| Crystal | Symmetry | Theory | Atomic volume [Å3/atom] |
|---|---|---|---|
| Sc4TaIr5 | P4/mmm | r2SCAN | 16.6 |
| monoclinic Li$_2$Ca$_3$MgSi$_2$N$_6$ | C2/m | r2SCAN | 11.9 |
| monoclinic TlAuPSe$_2$S | C2/m | r²SCAN+rVV10 | 25.3 |
| tetragonal Tl$_2$NbCl$_6$ | I4/mmm | r²SCAN+rVV10 | 26.4 |
| CeFe2Si2 | I4/mmm | r2SCAN | 16.4 |
| tetragonal TaNi$_6$Al | P4/mmm | r2SCAN | 11.5 |
| tetragonal Sr$_2$Ni$_4$InGe$_3$ | P-4m2 | r2SCAN | 18.0 |
| MnCo2ZnN | P4/mmm | r2SCAN | 10.9 |
| triclinic C$_{14}$H$_{13}$CuN$_2$O$_6$P | P-1 | r²SCAN+rVV10 | 9.3 |
| orthorhombic Th$_3$Pt$_4$Al$_4$ | Immm | r2SCAN | 20.1 |
| orthorhombic Y$_6$RhS$_4$ | Cmcm | r2SCAN | 22.7 |
| orthorhombic La$_3$Cu$_4$ | Cmcm | r2SCAN | 21.9 |
| monoclinic Ti$_3$CrB$_4$ | Pm | r2SCAN | 9.9 |
| tetragonal Fr$_2$VBr$_6$ | I4/mmm | r²SCAN+U+rVV10 | 34.1 |
| triclinic C$_{14}$H$_{17}$NO$_3$ | P-1 | r²SCAN+rVV10 | 8.6 |
| tetragonal Ru$_4$PdAl$_5$ | P4/mmm | r2SCAN | 13.4 |
| hexagonal MgAl$_{11}$ | P6/mmm | r2SCAN | 16.8 |
| monoclinic Ag$_3$Mg$_2$(PO$_4$)$_3$ | C2/c | r2SCAN | 11.4 |
| triclinic C$_{12}$H$_{18}$CdN$_{10}$O$_{10}$P$_2$ | P-1 | r²SCAN+rVV10 | 9.7 |
| Co3Sn2 | R-3m | r2SCAN | 15.8 |
| orthorhombic BaPdIn$_3$ | Cmcm | r2SCAN | 27.1 |
| monoclinic Y$_6$AuSe$_5$ | C2/m | r2SCAN | 24.5 |
| Rb3Dy2HoS6 | C2/m | r²SCAN+rVV10 | 26.7 |
| LaRhAs2 | R-3m | r2SCAN | 20.6 |